According to HSE06, the H-terminated Si dangling bond (Si2O≡Si-H) near the HfO2/Si(001) interface (at a depth of 0.5 Å in Si, measured from interface 1 between its upper (001) face and HfO2) (remark: one site in one model; a lower structure may be missing; this method missed its lab check) has an energy of the passivation reaction with respect to free H2 molecules, for a Fermi level at the center of the Si bandgap (negative values exothermic) of -1.33 eV. According to PBEsol, anatase TiO2 with 4 Sc for Ti and 2 O vacancies in 8 formula units (lowest arrangement found, stress-free, space group C2/m, the ideal anatase cell's axes a ≤ b, single domain at 0 K and fixed strain) (remark: the same calculation in r2SCAN+rVV10 missed its lab check; the anatase cell is partly reconstructed) has a ⟨ε_s⟩ of 16.1, an ε_a(0) of 13.7, a static dielectric tensor component ε_bb of 16.8 and a static k value in the c direction of 18.0. According to transition-state theory on rev-vdW-DF2//r2SCAN+rVV10, the reaction MoO2(acac)2 → MoO(acac)2* + O* (with further changes of bonds; MoO2(acac)2 = bis(acetylacetonato)dioxomolybdenum) on bare TiSi2(001) in the C54 phase (1.57 nm² periodic slab, gas held at 10 Pa) (remark: this method missed its lab check on sticking probabilities; a higher saddle may lie on the way; includes a rearrangement of the surface; its electronic state is in doubt; other bonds change too; the slab has a lower form) has a log10 of the net rate per site in s⁻¹ at 150 °C, ignoring competing reactions of 4.2, a log10 of the net rate per site in s⁻¹ at 250 °C, ignoring competing reactions of 4.1, a log10 of the net rate per site in s⁻¹ at 350 °C, ignoring competing reactions of 4.1 and a log10 of the net rate per site in s⁻¹ at 450 °C, ignoring competing reactions of 4.0. According to DD-PBE0 on HSE06 geometries, the complex formed by chlorine in an interstitial position and a substitutional sulfur dopant in diamond cubic elemental silicon (Fd-3m, #227) (charge 0, spin 1/2, about Cs symmetry, nucleus: Si with 4 Si at 2.35 to 2.36 Å, 3.4 Å from the atom with the most spin) has a N↑ − N↓ in the atom's Voronoi cell of 0.025 electrons. According to r2SCAN-D4//ωB97X-D3(BJ), the gas-phase dissociative electron attachment e⁻ + HiPr-fmd → CH3CHNCHNHCH(CH3)2 + CH3⁻ (parent molecule: N,N'-diisopropylformamidine) (remark: not checked against measurements) has a thermodynamic threshold energy at 0 K of 2.95 eV. At the HSE06 ΔSCF on r2SCAN geometries level, an O atom (neighbours Ga at 1.85 Å (which has 4 O), Ga at 1.86 Å (4 O), In at 2.13 Å (4 O); 2.95 Å from the defect) at an O vacancy (charge 0; the missing O was bonded to 3 In and 1 Ga; nearest metals In at 1.5 Å, In at 2.1 Å, Ga at 2.5 Å, In at 2.8 Å and Ga at 3.5 Å) in amorphous InGaZnO4 (remark: not checked against measurements; a learned potential made the glass) shows an O 1s core-level binding energy shift relative to the O average in the defect-free film of 0.37 eV. At the LDA level, cation-anion co-doped ZrO2 (Gd on 6.25% of metal sites, F on 3.12% of anion sites) in the antipolar orthorhombic Pbca phase (no applied stress, one SQS realization with cell contents Zr30Gd2O62F2) (remark: not checked against measurements) shows an energy referenced to the polar Pca21 structure of -10.7 meV per formula unit. At the rev-vdW-DF2 level, the reaction RuCl2(CO)3* + AlCl3* → RuCl(CO)3* + AlCl4* on the Al-terminated RuAl(100) surface (remark: this method puts whole depositions too far uphill) shows a reaction energy with each species adsorbed separately of -0.81 eV.